Calculated properties

- W-site Zn in amorphous W36Si14N50, averaged over the different sites: RPBE on r²SCAN geometries (remark: not checked against measurements; a learned potential made the glass; only 1 site gave a value; sites were chosen for an easy hop of the host's atom) binding energy to a neighbouring W vacancy (positive if they attract) 0.21 eV
- W-site Mg in amorphous W64B20N16, averaged over the different sites: RPBE on r²SCAN geometries (remark: not checked against measurements; a learned potential made the glass; only 2 sites gave a value; sites were chosen for an easy hop of the host's atom) binding energy to a neighbouring W vacancy (positive if they attract) 0.58 eV